Computed values

Calculations on CuNCO [Cm, No. 8] with TASK (remark: doubtful) yield an average electron effective mass of 1.81 mₑ.